Task: estimate the vdW-DF-cx result for the (100) facet of ordered In0.2Al0.8Sb in Imm2, No. 44 (film thickness 8.9 Å).
Answer: E_vac − E_VBM 4.75 eV

Task: estimate the RPBE result for the (100) surface of KMgAs in P4/nmm (4.6 Å film).
Answer: E_vac − E_VBM 2.27 eV

Task: estimate the HSE06@PBE result for the (0001) facet of corundum-type In2O3 in R-3c, No. 167 (film thickness 4.9 Å).
Answer: E_vac − E_VBM 6.68 eV
Experimentally, In2O3 (Ia-3) has an ionisation energy of 8.15 eV.

Q: What does optB86b-vdW give for an atomically thin sheet of BP in P-6m2, No. 187 (3 ML)?
A: The E_vac − E_VBM is 5.23 eV.